First-principles data

We ran ωB97X-D3(BJ) on gaseous IrCl3(OH)⁻ (triplet, anion of: trichloro(hydroxo)iridium) and found that its shortest Ir-Cl distance (center to ligand) is 2.270 Å, its longest Ir-Cl distance (center to ligand) is 2.300 Å, its Ir-O distance is 1.923 Å, its smallest Cl-Ir-Cl angle is 91 degrees, its largest Cl-Ir-Cl angle is 177 degrees and its smallest Cl-Ir-O angle is 88 degrees.